{"formula": "α-cristobalite SiO2(101) with 4.9 single silanols per nm²", "case": "band of the O-H stretch of weakly hydrogen-bonded OH bonded to Hf (one mode per cell) at the reacting site before the step O-Hf(C5H5)(OH)2* + H2O → O-Hf(OH)3* + CpH (earlier: HfCp(NMe2)3 binds at O-H and loses NMe2 as HNMe2, then H2O replaces the grafted group's NMe2 with OH, releasing HNMe2 (twice)), 1.6 nm² cell", "xc": "r²SCAN+rVV10", "mean internuclear distance r of the bonds taking part in the stretch [Å]": 0.968, "Cartesian harmonic force constant k coupling the two atoms along their bond [eV/Å²]": 47.1, "hydrogen-to-oxygen distance in the hydrogen bond [Å]": 2.26}
{"formula": "(110)-oriented silicon with hydrogen surface termination outside the reaction site", "case": "band of the Si-H stretch of SiH bonded to three Si (4 modes per cell) beside the reacting site before the step SiCl4(g) → SiCl3* + Cl* (at two bonded surface atoms (bare Si and bare Si)), slab model with a cell area of 1.3 nm²", "xc": "r²SCAN+rVV10", "mean internuclear distance r of the bonds taking part in the stretch [Å]": 1.495, "Cartesian harmonic force constant k coupling the two atoms along their bond [eV/Å²]": 15.8}
{"formula": "amorphous InGaZnO4 surface carrying 6.9 × 10¹⁴ OH/cm²", "case": "band of the symmetric C-H stretch of CH2 bonded to C and O (3 modes per cell) at the reacting site after the step O-H* + Si(OEt)4 → O-Si(OEt)3* + EtOH, slab model with a cell area of 1.2 nm²", "xc": "r²SCAN+rVV10", "remark": "one small patch, and a learned potential made the glass; the product may have lower forms", "mean internuclear distance r of the bonds taking part in the stretch [Å]": 1.096, "Cartesian harmonic force constant k coupling the two atoms along their bond [eV/Å²]": 29.0}
{"formula": "β-Si3N4(0001) with 6.0 NH2/nm² and 6.0 NH/nm²", "case": "band of the antisymmetric N-H stretch of hydrogen-bonded NH2 bonded to Si (mixed with the antisymmetric N-H stretch of weakly hydrogen-bonded NH2 bonded to Si; one mode per cell) at the reacting site after the step Ru(dmbd)(CO)3 → Ru(dmbd)(CO)2* + CO (dmbd = 2,3-dimethylbutadiene), slab model with a cell area of 1.5 nm²", "xc": "r²SCAN+rVV10", "remark": "the product may have lower forms", "mean internuclear distance r of the bonds taking part in the stretch [Å]": 1.008, "Cartesian harmonic force constant k coupling the two atoms along their bond [eV/Å²]": 42.7, "H···N/O H-bond length [Å]": 2.14}